DFT results

Calculations on Sr4Au3Zn (Pmm2, #25) with r2SCAN yield an E_f of -0.7 eV/atom.